Simulation summary

Task: estimate the PET-OMat-S (machine-learned potential) result for strontium ruthenium oxide (SrRu2O6) (P-31m).
Answer: bulk modulus 91 GPa

Q: What does PBEsol+DMFT give for NaZr2VF11 (C2/m)?
A: The largest lasting moment of a d shell in the paramagnet is 2.964 μB and the largest instantaneous moment of a d shell is 3.005 μB.

Task: estimate the SCAN+rVV10 result for Ba on the Sr site (next to 6 Au and 12 Pd) in Sr2Pd5Au5 intermetallic (Pmmm) (1 in 4) (remark: doubtful: it includes the strain energy of another functional's geometry).
Answer: substitution energy 0.00 eV

Q: What does r2SCAN give for Pt on the Pd site (site 1 of 3) in ordered LaPd2Ga1.5Al0.5 (C222) (1 in 12)?
A: The substitution energy is -0.46 eV.

Task: estimate the v2-sregTM result for a neutral C-site vacancy (next to 3 Hf and 3 Ti) in hafnium tungsten titanium carbide (Hf2WTiC4) (R3m) (32-atom cell).
Answer: density of states within about 0.4 eV of the Fermi level 0.269 states/eV per atom

Task: estimate the PBEsol result for the (110) surface of Ta3V2C5 (I4/mmm) (4.3 Å film).
Answer: calculated band gap 0.00 eV

Task: estimate the DD-r2SCANH result for P on the Se site (next to 2 Mg and 2 Zn) in Mg3Zn3S4Se2 (Cm) (1 in 6).
Answer: calculated gap between filled and empty levels 2.201 eV, net spin moment of the cell 1 μB and largest spin moment on one atom 0.338 μB

Q: What does PBEsol give for the (110) surface plane of TaPd5Zn4 intermetallic (P4/mmm) (4.0 Å film)?
A: The calculated band gap is 0.00 eV.

Q: What does LDA give for the (101) surface plane of Ti2Ag intermetallic (I4/mmm) (5.6 Å film)?
A: The density of states within about 0.2 eV of the Fermi level is 1.544 states/eV per atom.

Task: estimate the MS1 result for the (001) surface of orthorhombic CaZrO3 (Pnma) (8.3 Å film).
Answer: electron affinity 1.67 eV

Task: estimate the TM result for Ca3Zn2Ga (P-3m1) (remark: doubtful: it includes the strain energy of another functional's geometry).
Answer: formation energy -0.23 eV/atom

Q: What does PBEsol give for the (001) surface plane of cadmium telluride (CdTe) (Pnma) (15.3 Å film)?
A: The calculated smallest direct gap is 0.977 eV.
As measured, bulk CdTe (β, F-43m) has a band gap of 1.44 eV (300 K).

Task: estimate the PBEsol result for a (110)-oriented B2 ScZn surface (9.3 Å film).
Answer: calculated band gap 0.00 eV

Q: What does HSE06 give for the (11-20) surface of IrRhCoCu (P3m1) (5.3 Å film)?
A: The calculated band gap is 0.00 eV.

Q: What does PBEsol give for Mn on the Ir site in calcium iridium germanide (Ca3Ir2Ge4) (C2/m) (1 in 8)?
A: The lattice constant a is 10.88 Å, the lattice constant b is 4.290 Å, the lattice constant c is 8.124 Å, the mean distance from the doped site to its 4 nearest neighbours is 2.406 Å and the change in volume per atom is -0.224 %.

Q: What does r2SCAN give for SrAg6Zn6 intermetallic (C2/m)?
A: The lattice constant a is 10.60 Å, the lattice constant b is 9.368 Å and the lattice constant c is 5.162 Å.

Q: What does r2SCAN give for ordered In0.25Al0.75P0.5Sb0.25As0.25 (Cm)?
A: The bulk modulus is 71 GPa.

Task: estimate the r2SCAN+D3(BJ) result for a neutral O vacancy (next to 2 Nb and 1 Zr) in ZrNbNO3 (P21) (24-atom cell).
Answer: calculated widest gap near the Fermi level 1.838 eV and calculated gap between filled and empty levels 0.527 eV

Task: estimate the HSE06 result for the (101) surface plane of Y5PtZn4 intermetallic (P4/mmm) (6.9 Å film).
Answer: work function 3.37 eV

Task: estimate the HSE06 result for a neutral Se-site vacancy (site 1 of 5) in ordered W0.5Mo0.5Se1.25Te0.75 (Pm) (24-atom cell).
Answer: calculated widest gap near the Fermi level 0.906 eV and calculated gap between filled and empty levels 0.906 eV

Q: What does PBEsol give for Zr substituting for Nb in β-Nb2C (P-31m) (1 in 18)?
A: The substitution energy is 0.15 eV.

Task: estimate the r2SCAN result for the (110) surface plane of strontium copper tantalum sulfide (SrCuTaS4) (P21/m) (9.2 Å film).
Answer: mean distance to the nearest neighbour 2.319 Å, distance between the film's outermost nuclei 7.780 Å and shortest distance between two atoms 2.188 Å

Task: estimate the r2SCAN result for a (111)-oriented vacancy-ordered double perovskite K2TiCl6 surface (22.5 Å film).
Answer: electron affinity 4.64 eV

Q: What does PBEsol give for the (110) surface plane of Rh5AgIn4 intermetallic (P4/mmm) (9.0 Å film)?
A: The density of states within about 0.2 eV of the Fermi level is 0.760 states/eV per atom.

Task: estimate the HSEsol result for N on the C site (next to 3 Hf and 3 V) in hafnium vanadium carbide (Hf2VC3) (P-3m1) (1 in 12).
Answer: density of states within about 0.4 eV of the Fermi level 0.248 states/eV per atom

Q: What does HSE06 give for strontium palladium antimonide (SrPdSb) (P-6m2) (remark: doubtful: it includes the strain energy of another functional's geometry)?
A: The formation energy is -1.05 eV/atom.

Task: estimate the PBEsol result for HfZr2Ru3 intermetallic (P4/mmm).
Answer: density of states within about 0.4 eV of the Fermi level 0.335 states/eV per atom

Q: What does r2SCAN give for the (110) surface plane of Ti2TaSn intermetallic (P4/mmm) (9.6 Å film)?
A: The mean distance to the nearest neighbour is 2.783 Å, the distance between the film's outermost nuclei is 7.986 Å and the shortest distance between two atoms is 2.697 Å.

Q: What does rVV10 give for a 2D sheet of CuS2C2O6F6 (P-1) (1 layer)?
A: The cleavage energy is 0.17 J/m2.

Q: What does PBEsol give for the (101) surface plane of ScV2Ga4 intermetallic (I4/mmm) (12.0 Å film)?
A: The work function is 4.71 eV.

Q: What does r2SCAN give for a (0001) slab of hafnium silicide (HfSi2) (about 11 Å thick)?
A: The work function is 3.50 eV.

Task: estimate the LDA result for the (11-20) surface plane of Be2Hf intermetallic (P6/mmm) (5.7 Å film).
Answer: density of states within about 0.2 eV of the Fermi level 0.912 states/eV per atom